crystal, space group, theory, remark, enthalpy of mixing ΔH_mix from the Pm end members Nb2MoWSe8 and Ta2MoWSe8 [meV atom⁻¹]
TaNbMoWSe8, Pm, BEEF-vdW, doubtful: it includes the strain energy of another functional's geometry, -0.973